Calculated properties

| compound | space group | system | method | result |
|---|---|---|---|---|
| Ga2SnSe3 | R3m | - | r2SCAN+rVV10 with independent particles and HSE06's gap, at long wavelengths | zero-frequency birefringence at the independent-particle level 0.090; zero-frequency IPA refractive index n(0) 2.77 |
| La4Sn5Ge2 | P2/m | - | DFT-r2SCAN | net magnetization 0.0 μB per atom |
| Mo4P3Te2 | R3m | spin-orbit: if heavy | the bands' velocities (r2SCAN, with PBEsol's spin-orbit correction) | plasma energy ħω_p calculated with r2SCAN, including any SOC shift 2.98 eV |
| Ti3BeB5 | Amm2 | - | DFT-r2SCAN | shear modulus 239 GPa; Young's modulus 534 GPa |
| Ti3S4 | P-3m1 | - | DFT-r2SCAN | root-mean-square Fermi speed ⟨v_F²⟩^(1/2) 1.80 10⁵ m/s; a-axis plasma energy ħω_p 2.15 eV; plasma frequency along the b axis 2.15 eV; ωp (E ∥ c) 2.22 eV; average in-plane plasma frequency (r2SCAN) 2.15 eV |
| BaTiHO2 | P4/mmm | - | DFT-r2SCAN | shear modulus 82 GPa; Young's modulus 203 GPa |
| LiPtAsO5 | C2/c | - | DFT-HSE06 | calculated energy band gap 4.0 eV |
| Y2Tc3Rh | P63/mmc | (10-12)-oriented surface | DFT-PBEsol | electron work function 3.5 eV |
| BaY4Ga2Te4 | P63/mmc | - | DFT-r2SCAN | width of the hyperbolic energy window 0.00 eV; C* value in CIELAB colour space 4; lightness index L* 61; a* (+ red, − green) 2; b* (yellowness/blueness) 4; plasma energy (minimum over polarisation directions) 1.89 eV |
| LiAlSi2N4 | Pc | - | DFT-r2SCAN | mass density 3.13 g/cm^3; energy above the convex hull of competing phases 3 meV atom⁻¹; energy of cohesion 5.60 eV per atom |
| FeAlF5 | C2/m | - | r2SCAN+U | net magnetization 0.0 μB per atom |
| NaLiMgAlBTe5 | C2221 | - | B3LYP | total (electronic + ionic) dielectric constant 8 |